DFT results

When Cm2MoO6 (C2/c) is calculated with r²SCAN+U, the largest atomic moment is 6.34 μB, the magnetisation is 0.00 T and the lead of parallel spins over the best other order is -14 meV per magnetic atom.